Within PBEsol, Al₈Cu₂Ni₂PtCo₃ in I4mm is found to have a density of states within about 0.4 eV of the Fermi level of 0.381 states/eV per atom, a spin polarisation near the Fermi level of 7.67 %, a largest spin moment on one atom of 0.607 μB and an energy of mixing from Co2NiCuAl4 and Pt2NiCuAl4 in the P4mm structure of 1.502 meV/atom. A (112̄0)-oriented surface of GaSrSiH in P3m1 (slab thickness = 4.2 Å) was studied in LDA (remark: doubtful: it includes the strain energy of another functional's geometry), where its surface energy equals 1.01 J/m2. Within LDA, V_S⁰ in Mo₂SSe₃ in Pmm2 (48-atom supercell, referenced to the pure elements) (remark: doubtful: it includes the strain energy of another functional's geometry) is found to have a formation energy of 3.52 eV. MnIrCoGe (manganese iridium cobalt germanide) in F4̄3m was studied in PBEsol, where its density of states within about 0.4 eV of the Fermi level equals 0.390 states/eV per atom, its spin polarisation near the Fermi level equals 39.79 % and its largest spin moment on one atom equals 3.296 μB. Pt_Nb⁰ in Nb₆PtAl intermetallic in Pm3̄ (32-atom supercell, referenced to the pure elements) was studied in HSE06 (remark: doubtful: it includes the strain energy of another functional's geometry), where its formation energy equals -1.20 eV. Within PBEsol, a sheet of ZrTeS4 is found to have an ionization potential of 6.03 eV. Within LDA, Fe₃Co₂Ni₃ intermetallic in P3m1 is found to have a density of states within about 0.4 eV of the Fermi level of 1.423 states/eV per atom, a spin polarisation near the Fermi level of -8.40 % and a largest spin moment on one atom of 2.163 μB. A (100)-oriented surface of Ni₂ScB₂C in I4/mmm (slab thickness = 5.0 Å) was studied in PBEsol, where its work function equals 4.33 eV.